First-principles data

Formula	Space group	Functional	Remark	Result
Ra₄S₃O	No. 12	HSE06	-	harmonic average of the effective mass of holes over crystal directions 0.525 m_e; ΔH_mix relative to RaO (P63/mmc) and RaS (P63/mmc) 87.46 meV/atom
MgBeGe₂P₄	No. 82	MS1	-	harmonic average of the effective mass of holes over crystal directions 0.351 m_e
ordered PdSnSe₀.₅S₂.₅	No. 8	rVV10	-	harmonic average of the effective mass of holes over crystal directions 1.501 m_e; shear modulus (VRH average) 11.77 GPa; aggregate Young's modulus Y (VRH) 31.26 GPa; highest zone-center phonon frequency of the computed cell 350.1 cm^-1; ΔH_mix relative to PdSnSe₃ (C2/m) and PdSnS₃ (C2/m) -0.457 meV/atom; Voigt-Reuss-Hill Poisson ratio ν_VRH 0.329
Na₂CdSnSeS₃	No. 1	r²SCAN+D3(BJ)	-	harmonic average of the effective mass of holes over crystal directions 0.707 m_e
Li₂MgGeTe₄	No. 82	PBEsol	-	harmonic average of the effective mass of holes over crystal directions 0.375 m_e; shear modulus (VRH average) 8.86 GPa; aggregate Young's modulus Y (VRH) 23.91 GPa; elastic constant C11 34.15 GPa; elastic constant C12 20.44 GPa
ordered Sc₀.₅In₀.₅WN₃	No. 6	r2SCAN	doubtful	harmonic average of the effective mass of holes over crystal directions 0.906 m_e
SrBaNI	No. 187	GLLB-SC	doubtful	harmonic average of the effective mass of holes over crystal directions 3.411 m_e
HfSn₄S₃Se₇	No. 156	r2SCAN	-	harmonic average of the effective mass of holes over crystal directions 0.298 m_e